Calculated properties

crystal, symmetry, case, functional, result
AgPS(100) surface, Pnma, "terminated by S over Ag, from the bulk band edges", DFT (r2SCAN), electron affinity 4.27 eV
CaMg2As2(10-11) surface, P-3m1, terminated by Mg over As, DFT (r2SCAN), computed surface bandgap Eg 1.67 eV
Ga2SbSe4, P4/nnc, "Se monovacancy (V_Se), at the chemical potential limit most favorable to the defect", r2SCAN+rVV10 with HSE06 band edges, formation energy at the VBM for charge state +2 0.36 eV; formation energy at the VBM for charge state +1 1.52 eV; formation energy at the VBM for charge state 0 1.94 eV; formation energy at the VBM for charge state -1 3.54 eV; formation energy at the VBM for charge state -2 4.81 eV; formation energy at the VBM for charge state -3 6.70 eV
La4Bi2O9, P1, "Cl on O's site, site 1a at 0.17 0.6 0.58", r2SCAN with HSE06 band edges, transition level ε(+/-) measured from the VBM 2.31 eV; transition level ε(+/-) measured down from the CBM 1.30 eV
MgGa2F6, C2/c, "(31-1) surface, ending in F over 2 F, from the bulk band edges", hybrid DFT (HSE06), ionisation energy 8.58 eV
MgMoO4·H2O, P-1, "N-on-O substitution (N_O), Wyckoff position 2i (0.41, 0.03, 0.22), at the chemical potential limit that most favours the defect", r2SCAN with HSE06 band edges, defect formation energy with EF halfway between the VBM and CBM 3.50 eV
GaN0.929As0.071, P63mc, randomly mixed alloy, DFT (r2SCAN), heat of formation -0.54 eV per atom
MgGeN2, I-42d, "N on Ge's site, in equilibrium with the phases into which the crystal would decompose", r2SCAN with HSE06 band edges, formation energy at the VBM for charge state +1 6.26 eV; formation energy at the VBM for charge state 0 8.46 eV; formation energy at the VBM for charge state -1 11.50 eV